Calculated properties

When a single Mn adatom on Cu(100) with both in-plane lattice constants reduced by 3% is calculated with r²SCAN+rVV10 (remark: this method missed its lab check on metal adatoms), the E_b of the adatom relative to the free atom (negative = bound) is -2.813 eV.